Simulation summary

## SiGe (F-43m) with V on 3.12% of the Si sites (7.3×10²⁰ cm⁻³), ordered alloy, periodic array of neutral dopants, at the undoped r2SCAN lattice, no spin-orbit coupling
HSE06 on r2SCAN geometries results
remark: this method missed its lab check
optical hole mass with EF shifted rigidly in the undoped host bands to give the same hole count: 0.323 m_0
ħω_p (unscreened, undoped host in the RBA, equal hole density): 1.77 eV

## InAlP2 (P-4m2) with a substitutional Zn concentration of 6.8×10²⁰/cm³ (6.25% of In lattice sites), ordered alloy, periodic array of neutral dopants, at the undoped r2SCAN lattice, no spin-orbit coupling
TASK on r2SCAN geometries results
remark: the same calculation in HSE06 missed its lab check
optical effective mass of the undoped host with the same number of holes in a jellium background: 0.651 m_0
ħω_p (unscreened, undoped host with jellium background, equal hole density): 1.20 eV

## Si3Ge (P-4m2) with a substitutional Tl concentration of 3.8×10²⁰/cm³ (3.12% of Ge lattice sites), ordered alloy, periodic array of neutral dopants, at the undoped r2SCAN lattice, no spin-orbit coupling
r2SCAN results
remark: the same calculation in HSE06 missed its lab check
optical hole mass with EF shifted rigidly in the undoped host bands to give the same hole count: 0.324 m_0
ħω_p (unscreened, undoped host in the RBA, equal hole density): 1.27 eV

## Zr-substituted 2H-MoSe2 (P63/mmc, 4.17% of Mo replaced, N_Zr = 6.7×10²⁰ cm⁻³), bulk layered crystal, periodic array of neutral dopants, at the undoped r2SCAN+rVV10 lattice, no spin-orbit coupling
LAK on r2SCAN+rVV10 geometries results
remark: the same calculation in HSE06 missed its lab check; the sampled k-points may miss some valleys
optical effective mass of the undoped host with the same number of holes in a jellium background: 0.993 m_0
ħω_p (unscreened, undoped host with jellium background, equal hole density): 1.37 eV

## GaP (F-43m) with Sn on 6.25% of the Ga sites (1.5×10²¹ cm⁻³), periodic array of neutral dopants, at the undoped r2SCAN lattice, no spin-orbit coupling
TASK on r2SCAN geometries results
remark: the same calculation in HSE06 missed its lab check
m*e,opt of the undoped host in the RBA at matched carrier density: 0.399 m_0
ħω_p (unscreened, undoped host in the RBA, equal electron density): 2.31 eV

## P-4m2 phase of InAlP2 in which magnesium substitutes for 12.5% of the aluminum atoms (1.4×10²¹ dopants per cm³), ordered alloy, periodic array of neutral dopants, at the undoped r2SCAN lattice, no spin-orbit coupling
HSE06 on r2SCAN geometries results
remark: this method missed its lab check
optical hole mass with EF shifted rigidly in the undoped host bands to give the same hole count: 0.667 m_0
ħω_p (unscreened, undoped host in the RBA, equal hole density): 1.68 eV

## Br-substituted 2H-MoTe2 (P63/mmc, 1.56% of Te replaced, N_Br = 4.1×10²⁰ cm⁻³), bulk layered crystal, periodic array of neutral dopants, at the undoped r2SCAN+rVV10 lattice, site symmetry 3m, no spin-orbit coupling
LAK on r2SCAN+rVV10 geometries results
remark: the same calculation in HSE06 missed its lab check; another form is close in energy, and other methods may prefer it
m*e,opt of the undoped host in the RBA at matched carrier density: 0.581 m_0
ħω_p (unscreened, undoped host in the RBA, equal electron density): 0.981 eV

## P-4m2 phase of InAlP2 in which cadmium substitutes for 12.5% of the aluminum atoms (1.4×10²¹ dopants per cm³), ordered alloy, periodic array of neutral dopants, at the undoped r2SCAN lattice, no spin-orbit coupling
HSE06 on r2SCAN geometries results
remark: this method missed its lab check
optical hole mass with EF shifted rigidly in the undoped host bands to give the same hole count: 0.667 m_0
ħω_p (unscreened, undoped host in the RBA, equal hole density): 1.68 eV

## anatase TiO2 (I41/amd) with Ta on 6.25% of the Ti sites (1.8×10²¹ cm⁻³), periodic array of neutral dopants, at the undoped r2SCAN lattice, no spin-orbit coupling
TASK on r2SCAN geometries results
remark: the same calculation in HSE06 missed its lab check
m*e,opt of the undoped host in the RBA at matched carrier density: 1.13 m_0
ħω_p (unscreened, undoped host in the RBA, equal electron density): 1.50 eV

## Sb-substituted 2H-MoTe2 (P63/mmc, 2.08% of Te replaced, N_Sb = 5.4×10²⁰ cm⁻³), bulk layered crystal, periodic array of neutral dopants, at the undoped r2SCAN+rVV10 lattice, no spin-orbit coupling
r2SCAN on r2SCAN+rVV10 geometries results
remark: the same calculation in HSE06 missed its lab check; the sampled k-points may miss some valleys
optical effective mass of the undoped host with the same number of holes in a jellium background: 1.25 m_0
ħω_p (unscreened, undoped host with jellium background, equal hole density): 0.772 eV

## Si3Ge (P-4m2) with a substitutional Ga concentration of 1.9×10²⁰/cm³ (1.56% of Ge lattice sites), ordered alloy, periodic array of neutral dopants, at the undoped r2SCAN lattice, no spin-orbit coupling
TASK on r2SCAN geometries results
remark: the same calculation in HSE06 missed its lab check
optical hole mass with EF shifted rigidly in the undoped host bands to give the same hole count: 0.286 m_0
ħω_p (unscreened, undoped host in the RBA, equal hole density): 0.952 eV

## AlAs (F-43m) with a substitutional selenium concentration of 1.4×10²¹ cm⁻³ (6.25% of the arsenic sublattice), periodic array of neutral dopants, at the undoped r2SCAN lattice, no spin-orbit coupling
LAK on r2SCAN geometries results
remark: the same calculation in HSE06 missed its lab check
m*e,opt of the undoped host in the RBA at matched carrier density: 0.461 m_0
ħω_p (unscreened, undoped host in the RBA, equal electron density): 2.02 eV

## BP (F-43m) with a substitutional magnesium concentration of 1.3×10²¹ cm⁻³ (3.12% of the boron sublattice), periodic array of neutral dopants, at the undoped r2SCAN lattice, no spin-orbit coupling
TASK on r2SCAN geometries results
remark: the same calculation in HSE06 missed its lab check
optical hole mass with EF shifted rigidly in the undoped host bands to give the same hole count: 0.374 m_0
ħω_p (unscreened, undoped host in the RBA, equal hole density): 2.22 eV

## BAs (F-43m) with Be on 3.12% of the B sites (1.1×10²¹ cm⁻³), periodic array of neutral dopants, at the undoped r2SCAN lattice, no spin-orbit coupling
TASK on r2SCAN geometries results
remark: the same calculation in HSE06 missed its lab check
optical hole mass with EF shifted rigidly in the undoped host bands to give the same hole count: 0.311 m_0
ħω_p (unscreened, undoped host in the RBA, equal hole density): 2.25 eV

## bulk GaP (F-43m) in which 3.12% of the gallium sites are occupied by beryllium (impurity density 7.7×10²⁰ cm⁻³), periodic array of neutral dopants, at the undoped r2SCAN lattice, no spin-orbit coupling
TASK on r2SCAN geometries results
remark: the same calculation in HSE06 missed its lab check
optical hole mass with EF shifted rigidly in the undoped host bands to give the same hole count: 0.436 m_0
ħω_p (unscreened, undoped host in the RBA, equal hole density): 1.56 eV

## cubic BN (F-43m) doped with Be on 1.56% of the B sites (1.3×10²¹ cm⁻³), periodic array of neutral dopants, at the undoped r2SCAN lattice, no spin-orbit coupling
r2SCAN results
remark: the same calculation in HSE06 missed its lab check
optical hole mass with EF shifted rigidly in the undoped host bands to give the same hole count: 0.703 m_0
ħω_p (unscreened, undoped host in the RBA, equal hole density): 1.61 eV

## GaAlAs2 (P-4m2) with a substitutional Si concentration of 3.4×10²⁰/cm³ (3.12% of Ga lattice sites), ordered alloy, periodic array of neutral dopants, at the undoped r2SCAN lattice, no spin-orbit coupling
TASK on r2SCAN geometries results
remark: the same calculation in HSE06 missed its lab check
m*e,opt of the undoped host in the RBA at matched carrier density: 0.281 m_0
ħω_p (unscreened, undoped host in the RBA, equal electron density): 1.30 eV

## bulk AlSb (F-43m) in which 3.12% of the aluminum sites are occupied by cadmium (impurity density 5.4×10²⁰ cm⁻³), periodic array of neutral dopants, at the undoped r2SCAN+rVV10 lattice, no spin-orbit coupling
TASK on r2SCAN geometries results
remark: the same calculation in HSE06 missed its lab check
optical hole mass with EF shifted rigidly in the undoped host bands to give the same hole count: 0.409 m_0
ħω_p (unscreened, undoped host in the RBA, equal hole density): 1.34 eV

## Ta-substituted 2H-MoTe2 (P63/mmc, 2% of Mo replaced, N_Ta = 2.6×10²⁰ cm⁻³), bulk layered crystal, periodic array of neutral dopants, at the undoped r2SCAN+rVV10 lattice, no spin-orbit coupling
r2SCAN on r2SCAN+rVV10 geometries results
remark: the same calculation in HSE06 missed its lab check
optical hole mass with EF shifted rigidly in the undoped host bands to give the same hole count: 1.30 m_0
ħω_p (unscreened, undoped host in the RBA, equal hole density): 0.524 eV

## Si3Ge (P-4m2) with a substitutional Cd concentration of 7.5×10²⁰/cm³ (2.08% of Si lattice sites), ordered alloy, periodic array of neutral dopants, site beside 2 Si and 2 Ge, at the undoped r2SCAN lattice, site symmetry mm2, no spin-orbit coupling
HSE06 on r2SCAN geometries results
remark: this method missed its lab check; another form is close in energy, and other methods may prefer it
optical hole mass with EF shifted rigidly in the undoped host bands to give the same hole count: 0.375 m_0
ħω_p (unscreened, undoped host in the RBA, equal hole density): 2.36 eV

## Si3Ge (P-4m2) with a substitutional As concentration of 3.8×10²⁰/cm³ (1.04% of Si lattice sites), ordered alloy, periodic array of neutral dopants, site beside 2 Si and 2 Ge, at the undoped r2SCAN lattice, site symmetry mm2, no spin-orbit coupling
HSE06 on r2SCAN geometries results
remark: this method missed its lab check; another form is close in energy, and other methods may prefer it; the sampled k-points may miss some valleys
m*e,opt of the undoped host at matched carrier density with jellium compensation: 0.419 m_0
Drude plasma frequency of the pristine host with the same electron concentration and a uniform compensating background: 1.11 eV

## Sb-substituted diamond (Fd-3m, Sb/(Sb+C) = 1.56%, Sb content 2.8×10²¹ cm⁻³), periodic array of neutral dopants, at the undoped r2SCAN lattice, no spin-orbit coupling
r2SCAN results
remark: the same calculation in HSE06 missed its lab check
m*e,opt of the undoped host in the RBA at matched carrier density: 0.431 m_0
ħω_p (unscreened, undoped host in the RBA, equal electron density): 2.98 eV

## fluorine-doped α-Ga2O3 (R-3c), 2.08% O-site substitution, 1.3×10²¹ cm⁻³, periodic array of neutral dopants, at the undoped r2SCAN lattice, no spin-orbit coupling
TASK on r2SCAN geometries results
remark: the same calculation in HSE06 missed its lab check
m*e,opt of the undoped host in the RBA at matched carrier density: 0.447 m_0
ħω_p (unscreened, undoped host in the RBA, equal electron density): 2.00 eV

## 2H-MoS2 (P63/mmc) with Ta on 3.12% of the Mo sites (5.8×10²⁰ cm⁻³), bulk layered crystal, periodic array of neutral dopants, at the undoped r2SCAN+rVV10 lattice, no spin-orbit coupling
LAK on r2SCAN+rVV10 geometries results
remark: the same calculation in HSE06 missed its lab check
optical hole mass with EF shifted rigidly in the undoped host bands to give the same hole count: 0.836 m_0
ħω_p (unscreened, undoped host in the RBA, equal hole density): 0.975 eV

## 2H-MoSe2 (P63/mmc) with Sb on 2.08% of the Se sites (6.7×10²⁰ cm⁻³), bulk layered crystal, periodic array of neutral dopants, at the undoped r2SCAN+rVV10 lattice, no spin-orbit coupling
TASK on r2SCAN+rVV10 geometries results
remark: the same calculation in HSE06 missed its lab check
optical hole mass with EF shifted rigidly in the undoped host bands to give the same hole count: 0.949 m_0
ħω_p (unscreened, undoped host in the RBA, equal hole density): 0.989 eV